First-principles data

1. a-InGaZnO4 cooled at a rate of 3 × 10¹² K/s, Zn atom (bonded to 4 O; 3.51 Å from the defect) at interstitial H (charge +1; as a hydroxyl; nearest metals Zn at 2.4 Å, Zn at 2.5 Å, In at 2.6 Å, In at 2.8 Å and Ga at 3.3 Å): HSE06 on r2SCAN geometries (remark: such values missed their lab check; a learned potential made the glass) ⁶⁷Zn quadrupole coupling constant (C_Q) -18.8 MHz